optB88-vdW run on Hf3ScTa4Ga4 (I4mm) (remark: doubtful: it includes the strain energy of another functional's geometry) finished: E_mix (ref. ScTaGa and HfTaGa, both P4/nmm) = 10.61 meV per atom
DFT-LDA run on Cu3Au-type PdCu3, external pressure of 1.5 GPa finished: lowest q = 0 optical phonon frequency ν_opt (minus sign if imaginary) = 158.1 cm^-1
DFT (PBEsol) run on orthorhombic BaPb3Se4 (No. 65) (remark: doubtful) finished: relative permittivity εr (electronic contribution, averaged over directions) = 14.36, polarization-averaged long-wavelength refractive index = 3.789
DFT (PBEsol) run on rhombohedral ordered Rb0.5K0.5NbO3 (No. 160) finished: static relative permittivity = 33.8